DFT results

Task: estimate the r2SCAN0 result for HeCs2SiF6 (Fm-3m, #225).
Answer: magnetic moment 0.0 μ_B/atom

Task: estimate the r2SCAN+rVV10 result for ZrCl3 (Pnna).
Answer: largest atomic magnetic moment 0.50 μ_B, magnetisation μ0M 0.12 T and min(E_non-FM) − EFM 0.0 meV per magnetic atom